Calculated properties

HSE06 on r2SCAN geometries predicts that a Ga atom (bonded to 4 O; 3.29 Å from the defect) at an O vacancy holding one H (charge -1; as H on metal; the missing O was bonded to 2 In and 2 Ga; nearest metals In at 1.5 Å, Zn at 1.7 Å, In at 2.3 Å, Ga at 2.8 Å and Ga at 3.7 Å) in amorphous In-Ga-Zn oxide (In:Ga:Zn = 4:2:3) (remark: such values missed their lab check; a learned potential made the glass; metals trap two of the electrons, and in HSE06 such forms are almost never as stable as charge +1) has a gallium-71 quadrupolar coupling C_Q of -6.0 MHz. RPBE on rescaled rev-vdW-DF2 geometries predicts that the B_Zr defect 4.3 Å beneath the Si-terminated (021) surface of ZrSi2 (axes c < a < b, B relaxes off the site) (remark: the same calculation in rev-vdW-DF2 missed its lab check on pure metals; metastable, as a structure with a displaced host atom lies lower; reference state: a host atom moved far off its site; reference state: metastable, as the impurity lies lower away from the site) has an E_seg (vs. equivalent site 4.6 Å deep, negative when this site is preferred) of -0.37 eV. r2SCAN+rVV10 predicts that the reaction N-H* + Ru(C6H6)(chd) → N-Ru(C6H6)(chd·H)* (Ru(C6H6)(chd) = (benzene)(1,3-cyclohexadiene)ruthenium) at a full inhibitor layer of acetic acid (bound by AcOH + NH2* → C2H3O2* + NH3; 4.3 per nm²), less one molecule per cell, on non-crystalline Si3N4 with 4.3 surface NH2 and 4.3 surface NH per square nanometer (surface cell area 1.16 nm²) (remark: not checked against measurements; a spectator ligand has slipped on or left its metal; its edge-sharing tetrahedra may be unusually reactive; one patch of a glass that a learned potential made; the slab has a lower form) has an apparent activation energy relative to the separated reactants of 1.20 eV, an energy barrier with respect to the adsorbed state of 2.07 eV, an increase in TS energy caused by the inhibitor, relative to the uninhibited surface, each at its best site of 0.27 eV and a reaction energy with the products still adsorbed, referenced to the separated reactants of 0.31 eV. rev-vdW-DF2 gives the reaction NH3* + F* → NH2* + HF* on Al-terminated RuAl(100) (remark: not checked against measurements) a reaction energy for separately adsorbed reactants and products of 1.53 eV. PBE0-D3(BJ)/SMD//B3LYP-D4 gives H3O⁺-assisted hydrolytic B–F bond scission in aqueous [B(OH)3–F]⁻ (1 M etchant, +3 explicit H2O, dissociative route) (remark: this method missed its lab check; the change with temperature is unreliable) a per-bond log10 TST rate (rate in s⁻¹) for 1 M etchant at T = 80 °C of 6.7 and a per-bond log10 TST rate (rate in s⁻¹) for 1 M etchant at T = 160 °C of 6.9. r2SCAN+rVV10//rev-vdW-DF2 gives the reaction TaF5* + SiI3* → TaF4* + SiFI3* on Si-terminated TaSi2(10-12) (remark: the same calculation in rev-vdW-DF2 missed its lab check; further bonds break past the saddle) an E_act vs. separately adsorbed reactants of 0.62 eV. DD-PBE0 on HSE06 geometries gives Cd_{i} in diamond cubic elemental silicon (charge +1, spin 1/2, about Td symmetry, nucleus: Si with 4 Si at 2.34 to 2.47 Å and 1 Cd at 2.54 Å, 2.54 Å from the atom with the most spin, mean of 4 alike) (remark: this charge is never the stable one; probably depends on the cell's size) a net unpaired spin inside the atomic Voronoi polyhedron of 0.024 electrons. LAK on r2SCAN geometries predicts that an O atom (neighbours Ga at 1.81 Å (which has 4 O), Ga at 1.84 Å (4 O), In at 2.45 Å (5 O); 2.97 Å from the defect) at an O vacancy (charge +1; the missing O was bonded to 2 In and 2 Ga; nearest metals In at 2.0 Å, In at 2.4 Å, Ga at 2.4 Å, Ga at 2.7 Å and Zn at 3.1 Å) in amorphous In-Ga-Zn oxide (In:Ga:Zn = 2:3:1) (remark: not checked against measurements; a learned potential made the glass; it may ionize in a larger cell; this form is never the stable one in HSE06) has an oxygen-17 isotropic hyperfine coupling (HFC) of -52.6 MHz, a ¹⁷O hyperfine tensor eigenvalue closest to zero of -45.1 MHz, an intermediate-magnitude principal value of the ¹⁷O hyperfine tensor of -45.3 MHz and a largest-magnitude principal value of the ¹⁷O hyperfine tensor of -67.3 MHz.